First-principles data

Zr4CN3 (P4/mmm), B substituting for C, 1 in 4 | DFT-r2SCAN | substitution energy E_sub 0.92 eV
post-titanite CaGe2O5, cadmium replacing germanium (5-fold site), 1 out of 8 | DFT-r2SCAN | substitution energy E_sub 5.31 eV